Q: What does r2SCAN+rVV10 give for the ligand transfer F* + GeCl4 → Cl* + GeFCl3, which hands Cl to a top Al atom (originally bonded to 2 O and 2 F) on a-Al2O3 surface, F surface density 7.2 nm⁻² (lateral cell area of 1.11 nm²) (remark: one patch of a glass that a learned potential made; the surface is metastable, as it has a lower form)?
A: The ZPE(TS) − ZPE(adsorbed state) is 0.00 eV, the zero-point energy correction to the transition-state energy, relative to the separated reactants is 0.01 eV, the zero-point energy contribution to the adsorption energy prior to reaction is 0.02 eV and the reaction ZPE change, ΔZPE_rxn (separated products minus separated reactants) is 0.00 eV.

Task: estimate the r2SCAN+rVV10 result for the reaction O-Si(SiCl3)Cl2* + H2O + NH3 → O-Si(SiCl3)Cl(OH)* + NH3·HCl (co-reactant's ligand exchange; following O-H* + Si2Cl6 → O-Si(SiCl3)Cl2* + HCl; the grafted Si is bonded to one O of the surface; SiCl3 = trichlorosilyl) on α-cristobalite SiO2(101) with 4.9 single silanols per nm² (1.63 nm² cell).
Answer: change in zero-point energy from the adsorbed initial state to the transition state -0.01 eV, zero-point energy correction to the transition-state energy relative to the separated reactants 0.18 eV and zero-point correction to the co-adsorption energy of both molecules before reaction 0.19 eV

Q: What does r2SCAN+rVV10 give for the reaction Zr(NMe2)4 → Zr(NMe2)3* + NMe2* (dissociative adsorption) on bare anatase TiO2(101) (periodic cell with a 1.16 nm² cross section) (remark: crowded by its periodic images; the saddle covers only a later part of the step)?
A: The change in zero-point energy from the adsorbed initial state to the transition state is -0.01 eV and the zero-point energy correction to the transition-state energy relative to the separated reactants is 0.03 eV.

Task: estimate the r2SCAN+rVV10 result for the ligand transfer O* + SOF2 → O-SOF* + F*, which hands F to a top Mo atom (originally bonded to 6 O) on clean α-MoO3(010) surface (lateral cell area of 1.29 nm²) (remark: the slab may be too thin).
Answer: ZPE(TS) − ZPE(adsorbed state) -0.02 eV, zero-point energy correction to the transition-state energy, relative to the separated reactants 0.00 eV, zero-point energy contribution to the adsorption energy prior to reaction 0.02 eV and zero-point vibrational energy correction to the reaction energy, separated reactants to product 0.04 eV

Task: estimate the r2SCAN+rVV10 result for the reaction PH2C(CH3)3(g) → PHC(CH3)3* + H* (dissociative adsorption) at facing atoms of two dimer rows (bare Si and bare Si) on clean Si(001)-(2×1) (2.36 nm² slab cell).
Answer: change in activation energy on including ZPE, with the adsorbed state as the initial state -0.13 eV, zero-point energy correction to the transition-state energy relative to the separated reactants -0.08 eV and ZPE contribution to the adsorption energy of the precursor state before reaction 0.04 eV

Task: estimate the r2SCAN+rVV10 result for the etch step (*NH)2(*O)Si(OH) + HF(g) + HF(g) → (*NH)(*O)SiF(OH) + *NH2 + HF(g) (HF breaking the Si-N back bond, with a second HF as the proton's relay) on amorphous Si2N2O with 1.7 NH2, 3.4 OH and 3.4 NH per nm² (at the Si that starts bonded to O at 1.62, O at 1.66, N at 1.70 and N at 1.73 Å, whose 1.73 Å bond breaks, 1.18 nm² cell) (remark: one patch of a glass that a learned potential made; one site of one small amorphous model; the surface is metastable, as it has a lower form).
Answer: ΔE_ZPE, adsorbed reactant to TS 0.13 eV, ZPE correction to the transition-state energy relative to the separated reactants 0.22 eV and vibrational zero-point term in the energy of co-adsorption of both unreacted molecules 0.09 eV

Q: What does r2SCAN+rVV10 give for the etch step (*C)2(*CH)CH + CH3(g) → (*C)2(*CH)C• + CH4(g) (CH3• taking H) on diamond(100)-(2×1) with each dimer atom capped by one H (periodic slab with a lateral area of 1.01 nm²)?
A: The ΔE_ZPE, adsorbed reactant to TS is -0.06 eV, the ZPE correction to the transition-state energy relative to the separated reactants is -0.05 eV, the zero-point contribution to the adsorption energy of the reactant is 0.02 eV and the zero-point correction ΔE_ZPE to the energy of reaction from isolated reactants to isolated products is 0.06 eV.

Q: What does r2SCAN+rVV10 give for the reaction N-SiH2(NEt2)* + N2H4 → N-SiH2(NHNH2)* + HNEt2 (co-reactant's ligand exchange; following N-H* + SiH2(NEt2)2 → N-SiH2(NEt2)* + HNEt2; the grafted Si is bonded to one NH of the surface) on β-Si3N4(0001) slab with 6.0 NH2 and 6.0 NH surface sites per nm² (periodic cell with a 1.50 nm² cross section)?
A: The change in zero-point energy from the adsorbed initial state to the transition state is -0.11 eV, the zero-point energy correction to the transition-state energy relative to the separated reactants is -0.06 eV, the zero-point vibrational energy (ZPVE) correction to the adsorption energy prior to reaction is 0.05 eV and the ΔZPVE from isolated reactants to isolated products is 0.01 eV.

Task: estimate the r2SCAN+rVV10 result for the reaction InCH3(g) + H* → InH(CH3)* (insertion in a surface bond) at a surface N atom on H-covered InN(000-1) (H on three top atoms in four, 1.30 nm² cell).
Answer: change in activation energy on including ZPE, with the adsorbed state as the initial state -0.17 eV, zero-point energy correction to the transition-state energy relative to the separated reactants -0.12 eV, ZPE contribution to the adsorption energy of the precursor state before reaction 0.04 eV and zero-point vibrational energy (ZPVE) correction to the reaction energy of the product relative to the separated reactants -0.06 eV

Q: What does r2SCAN+rVV10 give for the reaction CH3(g) + H* → CH4(g) (abstraction by a radical) at a surface Ge atom next to Si on H-covered Si(001)-2×1 (2.36 nm² cell)?
A: The change in zero-point energy from the adsorbed initial state to the transition state is 0.00 eV, the zero-point energy correction to the transition-state energy relative to the separated reactants is 0.03 eV, the zero-point vibrational energy (ZPVE) correction to the adsorption energy prior to reaction is 0.03 eV and the ΔZPVE from isolated reactants to isolated products is 0.20 eV.

Q: What does r2SCAN+rVV10 give for the reaction PH3(g) → PH2* + H* (dissociative adsorption; PH2 goes to the In atom and H to the As atom) at two bonded surface atoms (bare In and bare As) on clean InAs(110) (1.57 nm² cell)?
A: The change in activation energy on including ZPE, with the adsorbed state as the initial state is -0.11 eV, the zero-point energy correction to the transition-state energy relative to the separated reactants is -0.05 eV, the ZPE contribution to the adsorption energy of the precursor state before reaction is 0.06 eV and the zero-point vibrational energy (ZPVE) correction to the reaction energy of the product relative to the separated reactants is 0.01 eV.

Task: estimate the r2SCAN+rVV10 result for the etch step *Ga + *OH + HCl(g) + H2O(g) → *Ga-Cl + H2O(g) + H2O(g) (HCl turning OH into H2O, with H2O as the proton's relay) on GaN(0001) (0.75 ML OH + 0.25 ML H2O, occupying all Ga top sites) (lateral cell area of 1.05 nm²) (remark: the polar slab has an unscreened field; the saddle may be that of another motion; the surface is metastable, as it has a lower form).
Answer: zero-point correction to the activation barrier (from an intermediate) 0.00 eV and zero-point energy correction to the transition-state energy, relative to the separated reactants 0.25 eV

Q: What does r2SCAN+rVV10 give for the reaction N2H4(g) + C2H5* → N2H3* + C2H6(g) (exchange with a surface group; the molecule's H atom bonds to the surface group's C atom, and the rest of the molecule stays on the surface) at a surface Al atom on otherwise H-covered AlN(0001) (H on three top atoms in four, a neighbouring Al bears H, 1.00 nm² cell) (remark: the surface rearranged as it relaxed)?
A: The change in zero-point energy from the adsorbed initial state to the transition state is -0.14 eV, the zero-point energy correction to the transition-state energy relative to the separated reactants is -0.05 eV, the zero-point vibrational energy (ZPVE) correction to the adsorption energy prior to reaction is 0.10 eV and the ΔZPVE from isolated reactants to isolated products is 0.06 eV.

Q: What does r2SCAN+rVV10 give for the ligand transfer F* + AlCl(CH3)2 → CH3* + AlFCl(CH3), which hands CH3 to a top La atom (originally bonded to 9 F; already with 1 CH3 in place of as many F) on LaF3 (0001) (lateral cell area of 1.33 nm²)?
A: The ZPE(TS) − ZPE(adsorbed state) is -0.02 eV, the zero-point energy correction to the transition-state energy, relative to the separated reactants is 0.04 eV and the zero-point energy contribution to the adsorption energy prior to reaction is 0.06 eV.

Q: What does r2SCAN+rVV10 give for the reaction Cl* + SiH3* → SiH3Cl (ligand's removal by a reducing agent's fragment; following SiH3Cl → SiH3* + Cl*; the grafted Si is bonded to three Cu of the surface) on bare Cu(111) (0.88 nm² cell)?
A: The ZPE correction to Ea is 0.00 eV and the zero-point correction to ΔE_rxn, to the separated products is 0.05 eV.

Task: estimate the r2SCAN+rVV10 result for the etch step CH2F2(g) → CH2F (on 1 O) + F (on 1 Ge) (CH2F2 breaking its C-F bond) on clean rutile-type GeO2(110) (periodic slab with a lateral area of 1.07 nm²) (remark: sensitive to the slab's thickness).
Answer: ΔE_ZPE, adsorbed reactant to TS -0.04 eV, ZPE correction to the transition-state energy relative to the separated reactants 0.01 eV, zero-point contribution to the adsorption energy of the reactant 0.05 eV and change in zero-point energy from the separated reactants to the product 0.06 eV

Task: estimate the r2SCAN+rVV10 result for the reaction O-H* + HfCp(NMe2)3 → O-Hf(C5H5)(NMe2)2* + HNMe2 (first ligand exchange) on amorphous InGaZnO4 with 6.9 OH per nm² (1.16 nm² cell) (remark: one patch of a glass that a learned potential made).
Answer: change in zero-point energy from the adsorbed initial state to the transition state -0.04 eV, zero-point energy correction to the transition-state energy relative to the separated reactants -0.02 eV, zero-point vibrational energy (ZPVE) correction to the adsorption energy prior to reaction 0.01 eV and ΔZPVE from isolated reactants to isolated products 0.03 eV

Task: estimate the r2SCAN+rVV10 result for the etch step (*Ge)(*GeH)2Ge• + NF3(g) → (*Ge)(*GeH)2GeF + NF2(g) (the dangling bond taking F from NF3) on Ge(110):H (1 H per top Ge) (periodic slab with a lateral area of 1.36 nm²).
Answer: ΔE_ZPE, adsorbed reactant to TS -0.04 eV, ZPE correction to the transition-state energy relative to the separated reactants -0.03 eV, zero-point contribution to the adsorption energy of the reactant 0.01 eV and zero-point correction ΔE_ZPE to the energy of reaction from isolated reactants to isolated products -0.05 eV

Task: estimate the r2SCAN+rVV10 result for the reaction OMe* + H* → MeOH (ligand's removal by adsorbed hydrogen; following MeOH → OMe* + H*) on bare Co(0001) (0.84 nm² cell).
Answer: zero-point correction to the activation barrier, from the start of the path -0.09 eV and zero-point correction to ΔE_rxn, to the separated products 0.07 eV

Task: estimate the r2SCAN+rVV10 result for the ligand transfer O* + SOBr2 → O-SOBr* + Br*, which hands Br to a top In atom (originally bonded to 5 O) on clean In2O3(111) slab with the bixbyite structure (lateral cell area of 1.78 nm²).
Answer: ZPE(TS) − ZPE(adsorbed state) -0.02 eV, zero-point energy correction to the transition-state energy, relative to the separated reactants 0.00 eV, zero-point energy contribution to the adsorption energy prior to reaction 0.02 eV and zero-point vibrational energy correction to the reaction energy, separated reactants to product 0.03 eV

Q: What does r2SCAN+rVV10 give for the reaction SiH4(g) + H* → SiH3* + H2(g) (exchange with a surface group; the molecule's Si atom gives one of its own H atoms to the leaving group, and takes the surface's) at a surface Sn atom next to Ge on H-covered Ge(001)-2×1 (2.56 nm² cell)?
A: The change in activation energy on including ZPE, with the adsorbed state as the initial state is -0.13 eV, the zero-point energy correction to the transition-state energy relative to the separated reactants is -0.09 eV, the ZPE contribution to the adsorption energy of the precursor state before reaction is 0.04 eV and the difference in zero-point energy between the separated products and the separated reactants (products minus reactants) is -0.08 eV.

Task: estimate the r2SCAN+rVV10 result for the reaction H2O → OH* + H* (dissociative adsorption) on bare Pd(111) (1.05 nm² cell) (remark: r2SCAN+rVV10's magnetism here may be an artefact).
Answer: change in activation energy on including ZPE, with the adsorbed state as the initial state -0.21 eV, zero-point energy correction to the transition-state energy relative to the separated reactants -0.14 eV, ZPE contribution to the adsorption energy of the precursor state before reaction 0.07 eV and zero-point vibrational energy (ZPVE) correction to the reaction energy of the product relative to the separated reactants -0.06 eV